Simulation summary

crystal & case & functional & remark & result \\
\hline
amorphous Ga-Zn oxide (Ga:Zn = 1:1) & O atom (neighbours Ga at 1.85 Å (which has 3 O), Ga at 1.87 Å (4 O), Zn at 1.94 Å (4 O); 2.4 Å from the defect) at an O vacancy with one H 3.2 Å away (charge 0; as H on metal; the missing O was bonded to 2 Ga and 1 Zn; the metals nearest to the vacant site are Ga at 1.6 Å, Zn at 1.7 Å, Zn at 2.6 Å, Ga at 3.1 Å and Ga at 3.2 Å) & LAK on r2SCAN geometries & a learned potential made the glass; this form is never the stable one in HSE06 & s contribution to the local spin moment in the PAW sphere 0.002 electrons; p spin population ρ$_{p}$ inside the atom's PAW sphere 0.039 electrons \\
amorphous In-Ga-Zn-O (In:Ga:Zn = 1:3:6) & In atom (neighbours O at 2.03, 2.06, 2.10 and 2.13 Å; nearest metal Zn at 2.96 Å; 4.64 Å from the defect) at an O vacancy holding one H (charge 0; as H on metal; the missing O was bonded to 1 Ga and 3 Zn; nearest metals Zn at 1.6 Å, Ga at 1.8 Å, Zn at 2.2 Å, Zn at 2.7 Å and Zn at 3.5 Å) & HSE06 on r2SCAN geometries & a learned potential made the glass; this form is never the stable one in HSE06 & s contribution to the local spin moment in the PAW sphere 0.006 electrons; p spin population ρ$_{p}$ inside the atom's PAW sphere 0.003 electrons; d contribution to the atomic spin moment inside the PAW sphere 0.000 electrons \\
amorphous Ga$_{2}$O$_{3}$ & Ga atom (neighbours O at 1.84, 1.88, 1.92 and 1.99 Å; nearest metal Ga at 2.72 Å; 1.82 Å from the defect) at an O vacancy with one H 2.5 Å away (charge 0; as H on metal; the missing O was bonded to 3 Ga; the metals nearest to the vacant site are Ga at 1.8 Å, Ga at 1.8 Å, Ga at 2.5 Å, Ga at 3.1 Å and Ga at 3.4 Å) & HSE06 on r2SCAN geometries & a learned potential made the glass; this form is never the stable one in HSE06 & s contribution to the local spin moment in the PAW sphere 0.018 electrons; p spin population ρ$_{p}$ inside the atom's PAW sphere 0.027 electrons; d contribution to the atomic spin moment inside the PAW sphere 0.011 electrons \\
a-InZnO (In:Zn = 2:1) & In atom (neighbours O at 2.02, 2.04, 2.29, 2.30 and 2.31 Å; nearest metal Zn at 3.11 Å; 5.12 Å from the defect) at an O vacancy with one H 2.7 Å away (charge 0; as H on metal; the missing O was bonded to 3 In; the metals nearest to the vacant site are In at 1.7 Å, Zn at 2.4 Å, In at 2.5 Å, Zn at 2.5 Å and Zn at 3.2 Å) & HSE06 on r2SCAN geometries & a learned potential made the glass; the structure isn't a minimum in HSE06; it may ionize in a larger cell; this form is never the stable one in HSE06 & s contribution to the local spin moment in the PAW sphere 0.001 electrons; p spin population ρ$_{p}$ inside the atom's PAW sphere 0.000 electrons; d contribution to the atomic spin moment inside the PAW sphere 0.000 electrons \\